{"compound": "tetragonal zircon bismuth vanadate", "system": "+1.2% axial strain in the [110] direction", "method": "DFT (PBE)", "average transverse strain [%]": -0.508}
{"compound": "ordered In₀.₅Ga₀.₅N", "space_group": "P3m1", "system": "-0.5% axial strain in the [112̄0] direction", "method": "DFT (PBEsol)", "average transverse strain [%]": 0.136}
{"compound": "PbZnSSe", "space_group": "P3m1", "system": "+1.5% uniaxial strain along [1-100]", "method": "PBE+D3(BJ)", "average transverse strain [%]": -0.420}
{"compound": "ZrNbCN", "space_group": "P4/mmm", "system": "-1.5% axial strain in the [001] direction", "method": "DFT (PBEsol)", "average transverse strain [%]": 0.222}
{"compound": "zinc thallium gallium oxide (ZnTlGaO₄)", "space_group": "R3m", "system": "-2% axial strain in the [112̄0] direction", "method": "DFT (PBE)", "average transverse strain [%]": 0.701}
{"compound": "HfSnSi2O8", "space_group": "I-4m2", "system": "-1% uniaxial strain along [001]", "method": "DFT (PBEsol)", "average transverse strain [%]": 0.327}
{"compound": "10H-silicon carbide", "space_group": "P3m1", "system": "+3.6% axial strain in the [11̄00] direction", "method": "r2SCAN meta-GGA", "average transverse strain [%]": -0.436}
{"compound": "ordered Hf₀.₇₅Zr₀.₂₅C", "space_group": "R3̄m", "system": "-2.25% axial strain in the [0001] direction", "method": "DFT (PBE)", "average transverse strain [%]": 0.500}
{"compound": "InAlP2", "space_group": "P-4m2", "system": "-1% uniaxial strain along [001]", "method": "DFT (PBEsol)", "average transverse strain [%]": 0.350}
{"compound": "Sc-Ru-Zn-Ga compound Sc₄RuZnGa₂", "space_group": "R3̄m", "system": "-0.75% axial strain in the [0001] direction", "method": "DFT (PBEsol)", "average transverse strain [%]": 0.142}
{"compound": "magnesium zinc oxide (Mg₂ZnO₃)", "space_group": "P3̄m1", "system": "-0.5% axial strain in the [0001] direction", "method": "DFT (PBEsol)", "average transverse strain [%]": 0.107}
{"compound": "sodium bismuth titanate", "space_group": "R3", "system": "-0.8% axial strain in the [0001] direction", "method": "r2SCAN meta-GGA", "average transverse strain [%]": 0.120}
{"compound": "GaAlCO", "space_group": "P3m1", "system": "+3.6% axial strain in the [0001] direction", "method": "DFT (PBEsol)", "average transverse strain [%]": -0.682}
{"compound": "HgMgS2", "space_group": "P3m1", "system": "-1% uniaxial strain along [0001]", "method": "DFT (PBE)", "average transverse strain [%]": 0.299}
{"compound": "InGaNAs", "space_group": "P3m1", "system": "+3% axial strain in the [0001] direction", "method": "DFT (PBEsol)", "average transverse strain [%]": -0.631}
{"compound": "cadmium manganese zinc telluride (CdMn₂ZnTe₄)", "space_group": "R3m", "system": "+1.6% axial strain in the [112̄0] direction", "method": "DFT (PBE)", "average transverse strain [%]": -0.538}
{"compound": "beta-copper(I) chloride", "system": "+1% axial strain in the [11̄00] direction", "method": "DFT (PBE)", "average transverse strain [%]": -0.392}
{"compound": "HfW2MoN4", "space_group": "P-6m2", "system": "+1.5% uniaxial strain along [0001]", "method": "DFT (PBEsol)", "average transverse strain [%]": -0.395}
{"compound": "Dy-Y compound DyY", "space_group": "P6̄m2", "system": "+1.6% axial strain in the [0001] direction", "method": "DFT-LDA", "average transverse strain [%]": -0.355}
{"compound": "Co-Cu compound Co₅Cu", "space_group": "P6̄2m", "system": "+3.6% axial strain in the [11̄00] direction", "method": "DFT (PBEsol)", "remark": "doubtful", "average transverse strain [%]": -1.071}
{"compound": "Si2GeSn", "space_group": "R3m", "system": "-1.5% uniaxial strain along [11-20]", "method": "DFT (PBE)", "average transverse strain [%]": 0.334}
{"compound": "W₆ZnSiSe₆", "space_group": "P6̄", "system": "+0.75% axial strain in the [0001] direction", "method": "DFT (PBE)", "average transverse strain [%]": -0.251}
{"compound": "rhombohedral lanthanum gallate", "system": "+1.5% axial strain in the [0001] direction", "method": "DFT (PBE)", "average transverse strain [%]": -0.328}
{"compound": "Mn2SSe", "space_group": "P-6m2", "system": "-2% uniaxial strain along [1-100]", "method": "DFT (PBEsol)", "average transverse strain [%]": 0.077}
{"compound": "CaMgGe₂Si₂", "space_group": "R3m", "system": "-3% axial strain in the [11̄00] direction", "method": "DFT (PBEsol)", "average transverse strain [%]": 0.888}
{"compound": "GeY₂S₄", "space_group": "I4̄m2", "system": "+2.25% axial strain in the [001] direction", "method": "DFT (PBE)", "average transverse strain [%]": -0.252}
{"compound": "lithium iron nitride (LiFeN)", "space_group": "P6₃mc", "system": "-1.5% axial strain in the [0001] direction", "method": "DFT (PBEsol)", "average transverse strain [%]": 0.130}
{"compound": "K3Au3Sb2", "space_group": "R-3m", "system": "-1.5% uniaxial strain along [0001]", "method": "DFT (PBE)", "average transverse strain [%]": 0.555}
{"compound": "TaWCN", "space_group": "R3m", "system": "-3% axial strain in the [0001] direction", "method": "DFT (PBEsol)", "average transverse strain [%]": 0.882}
{"compound": "lithium tantalum niobium oxide (Li₂TaNbO₆)", "space_group": "R3", "system": "+1.2% axial strain in the [112̄0] direction", "method": "DFT (PBEsol)", "average transverse strain [%]": -0.243}
{"compound": "W₃MoSe₇Te", "space_group": "P3m1", "system": "+1% axial strain in the [11̄00] direction", "method": "rev-vdW-DF2", "average transverse strain [%]": -0.211}
{"compound": "Ir-Co compound IrCo", "space_group": "R3̄m", "system": "+2.4% axial strain in the [0001] direction", "method": "DFT (PBEsol)", "average transverse strain [%]": -0.370}